First-principles data

alpha-quartz silica (space group P3$_2$21), defect pair of a P atom occupying a Si lattice site and a Si vacancy, charge 0, spin 1/2, about C1 symmetry, nucleus: O with 1 O at 1.33 Å, part of the defect and with the most spin by r²SCAN on HSE06 geometries (remark: in a test radical the isotropic part was over 25% off the all-electron value) → a$_{iso}$(¹⁷O) -86.8 MHz, anisotropic ¹⁷O hyperfine coupling constant b (A∥ = a + 2b) -121 MHz